Formula & Symmetry & Case & Functional & Remark & Formation energy [eV atom⁻¹] & observed \\
\hline
NbZr$_{5}$N$_{5}$ & #12 & - & DFT-LDA & doubtful: it includes the strain energy of another functional's geometry & -2.08 & - \\
CoPtAg2Al4 & #99 & - & SevenNet-0 (machine-learned potential) & - & -0.46 & - \\
Ta$_{2}$NbIr$_{3}$Al$_{3}$ & #38 & - & SCAN & doubtful: it includes the strain energy of another functional's geometry & -0.81 & - \\
Pd$_{2}$AuCuSn$_{4}$ & #162 & - & r²SCAN & - & -0.28 & - \\
ZrTaPd8 & Cmmm & - & DFT-LDA & - & -0.25 & - \\
Ta$_{3}$Nb$_{2}$CN$_{4}$ & #156 & - & RPA@r2SCAN & - & -1.06 & - \\
ErZn$_{5}$ & #191 & - & SevenNet-l3i5 (machine-learned potential) & - & -0.28 & - \\
zinc-blende HgSe & - & - & r²SCAN & - & -0.26 & formation enthalpy -57 kJ/mol (α, 298.15 K, evaluated from vapour pressure, emf and solubility data) \\
LuSc$_{5}$Se$_{4}$S$_{4}$ & #2 & - & r²SCAN & - & -2.12 & - \\
CsAlTe$_{2}$ & #71 & - & r²SCAN & - & -1.00 & - \\
InAl$_{2}$B$_{2}$Sb$_{4}$As & #44 & - & GGA-PBEsol & - & 0.16 & - \\
Ni$_{8}$As$_{2}$P & #12 & - & HSE & doubtful: it includes the strain energy of another functional's geometry & -0.33 & - \\
NbMnGa & #107 & - & WC & doubtful: it includes the strain energy of another functional's geometry & -0.14 & - \\
Zr3CP & Cmcm & - & r2SCAN+SOC & - & -1.21 & - \\
MnFeGa & #62 & - & HSE & doubtful & -0.10 & - \\
Ba$_{2}$Ag$_{2}$Pd$_{2}$Sb$_{3}$ & #119 & - & OFR2 & - & -0.66 & - \\
LaCo$_{2}$ & #227 & spins ferromagnetic & GGA-PBEsol & - & -0.07 & - \\
NiFe & #221 & - & GGA-PBEsol & - & 0.11 & - \\
Hf4ZrN4 & I4/m & - & TM & - & -1.72 & - \\
Pd$_{8}$CuAg & #83 & - & HSE & doubtful: it includes the strain energy of another functional's geometry & -0.07 & - \\
Cs$_{2}$IrF$_{6}$ & #164 & - & HSE & - & -2.34 & - \\
LiBC & #194 & - & PET-OMAD-S (machine-learned potential) & - & -0.39 & - \\
ZrMo2Si3C6 & P3m1 & - & r²SCAN & - & 0.01 & - \\
VPtSe4 & #12 & - & N12 & doubtful: it includes the strain energy of another functional's geometry & -0.37 & - \\